First-principles data

| Compound | Symmetry | Case | Functional | Remark | Defect formation energy [eV] |
|---|---|---|---|---|---|
| WMo$_2$S$_5$Te | - | neutral $\mathrm{Va_{S}}$ defect (site 5 of 5) in a sheet, 27-atom cell, from the pure elements | hybrid DFT (HSE06) | - | 2.97 |
| CdZn$_5$S$_5$Se | Cm, No. 8 | neutral $\mathrm{Va_{S}}$ defect (site 5 of 5), 36-atom cell, from the pure elements | r²SCAN+D4 | - | 3.83 |
| UPdCu$_4$ | F-43m, No. 216 | neutral $\mathrm{Va_{Pd}}$ defect, 24-atom cell, from the pure elements | r²SCAN+rVV10 | doubtful: it includes the strain energy of another functional's geometry | 2.92 |
| TaIr$_3$Al$_2$ | P4/mmm, No. 123 | neutral $\mathrm{Va_{Ta}}$ defect, 24-atom cell, from the pure elements | optB86b-vdW | doubtful: it includes the strain energy of another functional's geometry | 3.66 |
| ScSi$_2$TaO$_8$ | I-4, No. 82 | neutral $\mathrm{Va_{O}}$ defect (site 1 of 2), 48-atom cell, from the pure elements | DFT (r2SCAN) | - | 6.06 |
| CoAsO$_4$ | Pnc2, No. 30 | neutral $\mathrm{Va_{Co}}$ defect, 48-atom cell, from the pure elements | DFT (r2SCAN) | - | 5.96 |
| PdAu$_3$Cu$_2$In$_3$ | P-62m, No. 189 | neutral $\mathrm{N_{i}}$ defect, 27-atom cell, from the pure elements | hybrid DFT (HSE06) | doubtful: it includes the strain energy of another functional's geometry | 3.03 |
| NiTeO4 | Imma | neutral Li interstitial, 24-atom cell, from the pure elements | DFT (PBEsol) | not the ground state | -3.03 |
| Sc$_2$Te$_3$ (scandium(III) telluride) | P-1, No. 2 | neutral $\mathrm{Va_{Te}}$ defect (site 3 of 6), 40-atom cell, Sc-rich | DFT (PBEsol) | - | 0.74 |
| KNaTeBr6 | P312 | neutral K interstitial, 27-atom cell, from the pure elements | DFT (PBEsol) | doubtful | -1.86 |
| FrRb$_2$Ag$_3$Sb$_2$ | R-3m, No. 166 | neutral $\mathrm{Rb_{Ag}}$ defect, 32-atom cell, from the pure elements | PET-MAD-S 1.6 (machine-learned potential) | - | 0.61 |
| AgCu2Cl4 | P-42m | neutral Cu vacancy, 28-atom cell, from the pure elements | DFT (r2SCAN) | - | 1.36 |
| ordered Cd$_{0.125}$Zn$_{0.875}$Se$_{0.25}$Te$_{0.75}$ | Pmm2, No. 25 | neutral $\mathrm{Va_{Se}}$ defect (site 2 of 2), 32-atom cell, from the pure elements | PET-MAD-S 1.6+D3(BJ) (machine-learned potential) | - | 3.82 |
| Mo4AlGeC2 | P-6m2 | neutral N interstitial, 32-atom cell, from the pure elements | LAK | doubtful: it includes the strain energy of another functional's geometry | -1.04 |
| ordered W$_{0.25}$Mo$_{0.75}$Se$_{1.25}$Te$_{0.75}$ | Pm, No. 6 | neutral $\mathrm{Se_{i}}$ defect, 24-atom cell, from the pure elements | rVV10 | doubtful: the cell, or its vacuum, may be too small for this result | 2.65 |
| MgAgCl$_3$ | P2$_1$/m, No. 11 | neutral $\mathrm{Va_{Cl}}$ defect (next to 3 Mg), 40-atom cell, from the pure elements | hybrid DFT (HSE06) | doubtful: it includes the strain energy of another functional's geometry | 4.77 |